With RPA@r2SCAN, we obtain for LiTiNO (P-6m2) a formation energy from the elements of -2.0 eV atom⁻¹.

With PBEsol, we obtain for cubic TaFeAuAl (No. 216) (remark: not the ground state) a formation energy from the elements of -0.1 eV atom⁻¹.

Calculations on monoclinic CaPt3ZnAl (No. 10) with HSE06 yield a formation energy from the elements of -0.9 eV atom⁻¹.

Calculations on monoclinic Zn3Ag5Al4 (No. 8) with r2SCAN yield a formation energy from the elements of 0.0 eV atom⁻¹.

Calculations on monoclinic Re2S3Te (No. 6) with rev-vdW-DF2 yield a formation energy from the elements of -0.3 eV atom⁻¹.

Calculations on trigonal ZrSSe (No. 164) with PET-MAD-S 1.6 (machine-learned potential) (remark: doubtful: it includes the strain energy of another functional's geometry) yield a formation energy from the elements of -1.7 eV atom⁻¹.

With SevenNet-0 (machine-learned potential), we obtain for orthorhombic VWCu2 (No. 65) a formation energy from the elements of 0.2 eV atom⁻¹.

With PBEsol, we obtain for tetragonal Zr3HfZn4 (No. 123) a formation energy from the elements of -0.3 eV atom⁻¹.

Calculations on hexagonal CaZrSe2 (No. 194) with MS1 yield a formation energy from the elements of -1.6 eV atom⁻¹.

Calculations on triclinic Ca2AsP7 (No. 1) with PET-OMAD-S (machine-learned potential) yield a formation energy from the elements of -0.5 eV atom⁻¹.

Calculations on YHfN2 (R-3m) with PET-OMAD-S (machine-learned potential) yield a formation energy from the elements of -2.0 eV atom⁻¹.

With r2SCAN, we obtain for Ba3Sr3S2Se4 (Cm) a formation energy from the elements of -2.4 eV atom⁻¹.

With vdW-DF2, we obtain for tetragonal SrAu2MgSn (No. 119) a formation energy from the elements of -0.7 eV atom⁻¹.

Calculations on L12 Ni3Co (Pm-3m) with HSE06 yield a formation energy from the elements of 0.0 eV atom⁻¹.

With PET-OMat-S (machine-learned potential), we obtain for rhombohedral GaIn4As3Sb2 (No. 160) a formation energy from the elements of -0.2 eV atom⁻¹.

Calculations on YTaSb (P4/nmm) with PBEsol yield a formation energy from the elements of -0.6 eV atom⁻¹.

With r2SCAN, we obtain for tetragonal MgCd3Te4 (No. 121) a formation energy from the elements of -0.7 eV atom⁻¹.

Calculations on orthorhombic IrC2 (No. 71) with PBEsol yield a formation energy from the elements of 1.0 eV atom⁻¹.

Calculations on rhombohedral FeRu2Al (No. 166) with MS2 (remark: doubtful: it includes the strain energy of another functional's geometry) yield a formation energy from the elements of -0.3 eV atom⁻¹.

With PET-OMat-S (machine-learned potential), we obtain for tetragonal Pd5AgSi (No. 123) a formation energy from the elements of -0.4 eV atom⁻¹.

Calculations on rhombohedral AlSnS2 (No. 166) with OFR2 yield a formation energy from the elements of -0.8 eV atom⁻¹.

With MACE-MPA-0 (machine-learned potential), we obtain for orthorhombic ZrV3Co2 (No. 42) a formation energy from the elements of -0.1 eV atom⁻¹.

Calculations on hexagonal YHfB4 (No. 191) with OFR2 yield a formation energy from the elements of -0.9 eV atom⁻¹.

With WC, we obtain for monoclinic MgZn2Se2Te (No. 8) (remark: doubtful: it includes the strain energy of another functional's geometry) a formation energy from the elements of -0.7 eV atom⁻¹.

Calculations on monoclinic CdZn2HgSeTe3 (No. 8) with r2SCAN yield a formation energy from the elements of -0.5 eV atom⁻¹.

Calculations on trigonal LaPtAsO6 (No. 149) with vdW-DF-cx yield a formation energy from the elements of -1.8 eV atom⁻¹.

Calculations on monoclinic Sn7C (No. 8) with PBEsol yield a formation energy from the elements of 0.4 eV atom⁻¹.

With r2SCAN-L, we obtain for SrAg2GaGe (I4mm) a formation energy from the elements of -0.3 eV atom⁻¹.

Calculations on ScTiNi4Al2 (P4/mmm) with MACE-MPA-0 (machine-learned potential) yield a formation energy from the elements of -0.6 eV atom⁻¹.

With r2SCAN+SOC, we obtain for trigonal TiPtSSe3 (No. 156) (remark: doubtful: it includes the strain energy of another functional's geometry) a formation energy from the elements of -0.9 eV atom⁻¹.

With PBEsol, we obtain for cubic Lu3FeSb (No. 221) a formation energy from the elements of -0.2 eV atom⁻¹.

With r2SCAN, we obtain for cubic InSnBi (No. 216) a formation energy from the elements of 0.1 eV atom⁻¹.